DFT results

When V_N^0 in a sheet of GaBNP (simulation box of 32 atoms) is calculated with DFT-PBEsol (remark: doubtful), the ionization potential is 4.05 eV.
We ran LAK on a (110)-oriented Pb4SnSSe4 surface (I4/m) (slab thickness = 13.5 Å) and found that its ionization potential is 4.48 eV.